Computed values

GFN1-xTB (tight binding) gives WSe<sub>3</sub> (P4/ncc, #130) ((001)-plane biaxial strain: -1%) a directional harmonic mean hole mass ⟨1/m<sub>h</sub>*⟩⁻¹ of 1.152 m_0, a strain energy per atom of 1.621 meV per atom and an average in-plane stress (σ<sub>xx</sub> + σ<sub>yy</sub>)/2 (tensile > 0) of -0.968 GPa.